Computed values

[DFT-r2SCAN] ordered In0.5Ga0.5Te0.5Se0.5 [No. 160]: average volume per atom = 31.3 A^3/atom
[r2SCAN+rVV10] (221) VK3O4 surface [No. 198] (remark: perhaps lowered by a distortion): specific surface energy = 0.48 J/m²
[r2SCAN+rVV10] InGaTe2 [I-42d]: net spin moment = 0.00 μ_B/atom
[DFT-r2SCAN] (11-22) Bi2Mn3Sb surface [No. 194]: work function = 4.27 eV